First-principles data

Calculations on a 2D form of ordered GaTe₀.₅Se₀.₅ (space group P3m1, no. 156) (layer count 1) with rev-vdW-DF2 (remark: doubtful) yield a VBM depth below vacuum of 5.3 eV.

Calculations on Mn₂Se₄Ti(010) surface (space group Cm, no. 8) (film thickness 7.0 Å) with HISS yield a VBM depth below vacuum of 6.1 eV.

Calculations on a 2D form of Cl₂HTl (space group P2₁/m, no. 11) (3 ML) with SCAN+rVV10 yield a VBM depth below vacuum of 7.1 eV.

With HISS, we obtain for CdHg₂Se₃(010) surface (space group Cc, no. 9) (film thickness 13.0 Å) a VBM depth below vacuum of 6.1 eV.